| Crystal | Space group | System | Functional | Remark | Volume [Å³ per atom] |
|---|---|---|---|---|---|
| hexagonal Co₃N | - | -0.75% (112̄0) biaxial strain | HISS | doubtful: the cell isn't fully relaxed | 12 |
| Cu₃ZrY₂ | #164 | - | DFT-PBEsol | - | 19 |